DFT results

| formula | symmetry | case | functional | result |
|---|---|---|---|---|
| cubic Rb₂KInF₆ | - | +1.2% (001) biaxial strain | r²SCAN | conduction-band effective mass 0.56 m_e |
| Ga2 La1 | #191 | in the unit cell of LaCu₂ | PW91 | computed energy gap 0.0 eV |
| In1 N5 Sc4 | #71 | +3% (001) biaxial strain | MACE-MPA-0+D3(BJ) (machine-learned potential) | volume per atom 12 Å^3/atom |
| Co2GeSi | P21/m | - | PBE | formation enthalpy -0.3 eV/atom |